Calculated properties

Crystal	System	Theory	Remark	Result
the reaction MoO(OH)Br2* → MoO2Br2* + H* on Mo(321)	-	rev-vdW-DF2	this method missed its lab check	intrinsic activation energy of the surface step, from the adsorbed reactant 0.55 eV
splitting of adsorbed SiBr$_{3}$Cl into adsorbed SiBr$_{3}$ and one chlorine adatom on the silicon-terminated (210) face of TiSi (axis lengths b < c < a)	-	optB88-vdW//rev-vdW-DF2	the same calculation in rev-vdW-DF2 missed its lab check; the path may rise further; only an estimate, as no saddle converged	intrinsic activation energy of the surface step, from the adsorbed reactant 0.20 eV; apparent activation energy relative to the gas-phase reactant -0.65 eV
splitting of chemisorbed CH$_{2}$CHC into adsorbed CHCHC and a hydrogen adatom on Si-terminated TaSi$_{2}$(10$\bar{1}$2)	-	RPBE//rev-vdW-DF2	the surface itself rearranges	intrinsic activation energy of the surface step, from the adsorbed reactant 0.67 eV
splitting of chemisorbed CH$_{3}$CH(CH$_{2}$)CH$_{3}$ into adsorbed CH$_{3}$C(CH$_{2}$)CH$_{3}$ and a hydrogen adatom on Al-terminated Al$_{3}$Ta(110)	-	RPBE//rev-vdW-DF2	-	intrinsic activation energy of the surface step, from the adsorbed reactant 1.02 eV
reaction Ni(CH$_{2}$CHCH$_{2}$)* → Ni* + CH$_{2}$CHCH$_{2}$* on Si-terminated NiSi$_{2}$(111)	-	rev-vdW-DF2	this method missed its lab check; the saddle is mainly another motion than the bond's breaking	intrinsic activation energy of the surface step, from the adsorbed reactant 0.88 eV
the reaction Co(CH2CHCH)(CO)3* → Co(CO)3* + CH2CHCH* on Al/Co-terminated CoAl(110)	-	RPBE//rev-vdW-DF2	the program warned about an electronic state	intrinsic activation energy of the surface step, from the adsorbed reactant 0.04 eV
splitting of chemisorbed CH$_{3}$F into adsorbed CH$_{3}$ and a fluorine adatom on Si-terminated Mo$_{3}$Si(110)	-	r2SCAN+rVV10//rev-vdW-DF2	the same calculation in rev-vdW-DF2 missed its lab check; a structure isn't fully relaxed	intrinsic activation energy of the surface step, from the adsorbed reactant 0.92 eV; apparent activation energy relative to the gas-phase reactant 0.53 eV
elementary step *SiHF$_{3}$ → *SiHF$_{2}$ + *F on the Ni/Si-terminated (010) facet of NiSi in the cell setting with b < a < c	-	r2SCAN+rVV10//rev-vdW-DF2	the same calculation in rev-vdW-DF2 missed its lab check; the saddle has no imaginary mode on a rigid slab	intrinsic activation energy of the surface step, from the adsorbed reactant 0.19 eV; apparent activation energy relative to the gas-phase reactant -0.40 eV
AlH(CH$_{3}$)$_{2}$* → Al(CH$_{3}$)$_{2}$* + H* on the Al-terminated θ-CuAl$_{2}$(001) surface	-	r2SCAN+rVV10//rev-vdW-DF2	the same calculation in rev-vdW-DF2 missed its lab check	intrinsic activation energy of the surface step, from the adsorbed reactant 0.61 eV; apparent activation energy relative to the gas-phase reactant -1.10 eV
formation of iPr-amd* and SiI$_{3}$* from SiI$_{3}$N(C(CH$_{3}$)(NCH(CH$_{3}$)$_{2}$))(CH(CH$_{3}$)$_{2}$)* on the CoSi$_{2}$(111) surface terminated by Si atoms	iPr-amd: N,N'-diisopropylacetamidinate	optB88-vdW//rev-vdW-DF2	the same calculation in rev-vdW-DF2 missed its lab check; a lower, chelated state may have been missed	intrinsic activation energy of the surface step, from the adsorbed reactant 2.03 eV
surface reaction CCN_ads → CN_ads + C$_{ads}$ over Rh(211)	-	r2SCAN+rVV10//rev-vdW-DF2	the same calculation in rev-vdW-DF2 missed its lab check; the slab's lower magnetic state isn't used	intrinsic activation energy of the surface step, from the adsorbed reactant 0.70 eV
RuO(C$_{6}$H$_{6}$)* dissociation to Ru(C$_{6}$H$_{6}$)* + O* at the (0001) surface of ruthenium	-	r2SCAN+rVV10//rev-vdW-DF2	the same calculation in rev-vdW-DF2 missed its lab check	intrinsic activation energy of the surface step, from the adsorbed reactant 0.35 eV
reaction Al(CH2CHCH2)(N(CH3)2)* → Al(N(CH3)2)* + CH2CHCH2* on Al/Ni-terminated NiAl(110)	-	optB88-vdW//rev-vdW-DF2	the same calculation in rev-vdW-DF2 missed its lab check	intrinsic activation energy of the surface step, from the adsorbed reactant 1.04 eV
cyclo[CH(SiH$_{3}$)CHCHCHCH](ads) → cyclo[CH(SiH$_{2}$)CHCHCHCH](ads) + H(ads) on the Si-terminated (111) surface of C54-TiSi$_{2}$	-	optB88-vdW//rev-vdW-DF2	the same calculation in rev-vdW-DF2 missed its lab check	intrinsic activation energy of the surface step, from the adsorbed reactant 0.14 eV; apparent activation energy relative to the gas-phase reactant -0.51 eV
reaction AlH2(Cp)* → AlH(Cp)* + H* on Al/Rh-terminated RhAl(110)	-	RPBE//rev-vdW-DF2	-	intrinsic activation energy of the surface step, from the adsorbed reactant 0.06 eV; apparent activation energy relative to the gas-phase reactant -1.73 eV
decomposition of adsorbed NH$_{2}$NH to adsorbed NH$_{2}$ and adsorbed NH on the Ir(211) surface	-	rev-vdW-DF2	this method missed its lab check	intrinsic activation energy of the surface step, from the adsorbed reactant 0.67 eV